First-principles data

Crystal  Symmetry  Case  Functional  HSE06 diffusion barrier for interstitial copper along the most favourable path [eV]
Ca$_{5}$O$_{8}$Sc$_{2}$  C2/m  ion: Cu, by: interstitial, directions: 1  a search for hops corrected in HSE06 (with a learned potential, which alone relaxed some or all structures)  3.34
o-HfO$_{2}$  Pca2$_{1}$  -  a search for hops corrected in HSE06 (with a learned potential, which alone relaxed some or all structures)  1.19